With r²SCAN+SOC, we obtain for gallium substituting for platinum in AgPt2Zr (#139) (1 in 16) an electronic density of states near the Fermi level (within about 0.4 eV) of 0.367 states/eV per atom. With HSE, we obtain for Mg19Sn2In3 (P1) (close pair) an electronic density of states near the Fermi level (within about 0.4 eV) of 0.372 states/eV per atom. Calculations on lead substituting for aluminum (next to 6 Al and 6 Ga) in ordered Ga0.4Al0.6 (#166) (1 in 21) with HSE yield an electronic density of states near the Fermi level (within about 0.4 eV) of 0.332 states/eV per atom. Calculations on Pt3TaTeSe7 (Pm) with HSE06+D3(BJ) yield an electronic density of states near the Fermi level (within about 0.4 eV) of 0.289 states/eV per atom. Calculations on a neutral zinc vacancy (next to 4 Al and 8 Zn) in AlZn3 (#123) (32-atom cell) with DFT-LDA (remark: doubtful) yield an electronic density of states near the Fermi level (within about 0.4 eV) of 0.283 states/eV per atom. With HSE03, we obtain for SrLaCo2O5 (P4/mmm) an electronic density of states near the Fermi level (within about 0.4 eV) of 0.065 states/eV per atom, a DOS spin polarization near E_F of 11.11 % and a maximum site-projected spin moment of 2.813 μ_B. With r²SCAN+SOC, we obtain for a neutral sulfur vacancy in ZrHfCS (#160) (28-atom cell) an electronic density of states near the Fermi level (within about 0.4 eV) of 0.217 states/eV per atom. With r²SCAN, we obtain for a neutral gold vacancy (site 4 of 5) in AlAgAu14 (#123) (32-atom cell) an electronic density of states near the Fermi level (within about 0.4 eV) of 0.287 states/eV per atom. Calculations on lead substituting for tin (site 1 of 2) in Sn3InTe4 (#123) (1 in 12) with r²SCAN+SOC yield an electronic density of states near the Fermi level (within about 0.4 eV) of 0.250 states/eV per atom. Calculations on Zr2C (P-3m1) with HISS yield an electronic density of states near the Fermi level (within about 0.4 eV) of 0.526 states/eV per atom. Calculations on iron substituting for nickel (next to 2 Co, 8 Ni and 2 Pd) in Ni5Pd4Co7 (#25) (10% Fe) with r²SCAN yield an electronic density of states near the Fermi level (within about 0.4 eV) of 0.917 states/eV per atom, a DOS spin polarization near E_F of -71.32 %, a total spin magnetic moment of the cell of 39.73 μ_B and a maximum site-projected spin moment of 3.182 μ_B. Calculations on a neutral nickel antisite on the copper site (next to 6 Cu and 6 Ni) in Cu7Ni2 (#162) (27-atom cell) with HISS yield an electronic density of states near the Fermi level (within about 0.4 eV) of 0.301 states/eV per atom. Calculations on a neutral Ge vacancy (next to 4 Si) in Si2GeSn (Pmm2) (32-atom cell) with vdW-DF3-opt2 yield an electronic density of states near the Fermi level (within about 0.4 eV) of 0.200 states/eV per atom. With r²SCAN, we obtain for NbTa5W3 (Imm2) an electronic density of states near the Fermi level (within about 0.4 eV) of 0.923 states/eV per atom and an energy of mixing ΔE_mix (reference states: NbW8 and NbTa8, both in space group I4/mmm) of -55.93 meV/atom. With r²SCAN, we obtain for Cd substituting for Al (next to 11 Mo and 1 Nb) in NbMo11Al4 (Amm2) (1 in 8) an electronic density of states near the Fermi level (within about 0.4 eV) of 0.406 states/eV per atom. With r²SCAN, we obtain for a neutral In-on-Ti antisite in InMnTiS3 (Cmcm) (36-atom cell) (remark: not the ground state) an electronic density of states near the Fermi level (within about 0.4 eV) of 0.396 states/eV per atom, a DOS spin polarization near E_F of -43.97 %, a total spin magnetic moment of the cell of 20.99 μ_B and a maximum site-projected spin moment of 3.634 μ_B. With r²SCAN, we obtain for Pb substituting for In in Au4InBi (Cmcm) (25% Pb) (remark: doubtful) an electronic density of states near the Fermi level (within about 0.4 eV) of 0.318 states/eV per atom. Calculations on a neutral aluminum vacancy in Al2Sc (#65) (72-atom cell) with HSE12s yield an electronic density of states near the Fermi level (within about 0.4 eV) of 0.342 states/eV per atom. With r²SCAN+SOC, we obtain for Zr2TiMoC4 (R3m) an electronic density of states near the Fermi level (within about 0.4 eV) of 0.260 states/eV per atom. With AM05, we obtain for P substituting for Te (site 1 of 3) in La2SbTe3 (P4/nmm) (8.33% P) an electronic density of states near the Fermi level (within about 0.4 eV) of 0.284 states/eV per atom. With r²SCAN, we obtain for MoWNbTa (#65) an electronic density of states near the Fermi level (within about 0.4 eV) of 0.707 states/eV per atom. Calculations on tungsten substituting for niobium in NbTi2Zr2N5 (#166) (1 in 4) with rMS-RPBEl yield an electronic density of states near the Fermi level (within about 0.4 eV) of 0.399 states/eV per atom. Calculations on Al6Ga2N5P3 (#8) with r²SCAN yield an electronic density of states near the Fermi level (within about 0.4 eV) of 0.062 states/eV per atom. Calculations on Ta2TiSi4Ge2 (#1) with GGA-PBEsol yield an electronic density of states near the Fermi level (within about 0.4 eV) of 0.280 states/eV per atom and an energy of mixing ΔE_mix (reference states: TiTa2Ge6 and TiTa2Si6, both in space group C222) of 16.00 meV/atom.